Simulation summary

Within rVV10, V4C2As3P in Pm is found to have a crystal density of 5.345 g/cm3, an average nearest-neighbor distance ⟨dNN⟩ of 2.265 Å, a cell length a of 5.186 Å, a unit-cell edge length b of 3.007 Å, a c lattice constant of 9.785 Å and a ∠(a, c) of the conventional cell of 100.1 degrees.